DFT results

baddeleyite (ZrO$_{2}$), La$_\text{Zr}$-H$_\text{i}$, C1 geometry, q = -2 by r²SCAN -> mean distance from H to 2 Zr neighbours (for the defect's H, 72-site cell, one k-point) 2.100 Å, net spin moment 0 μB